First-principles data

Task: estimate the r²SCAN result for Ga on Al's site near the interface of amorphous Al2O3 on amorphous InGaZnO4 (0.4 Å into the amorphous Al2O3 from interface 2, at a site bonded to 4 O) (remark: one site in one model; shallow levels aren't counted).
Answer: stable defect charge from VBM to CBM of amorphous InGaZnO4 0.00 e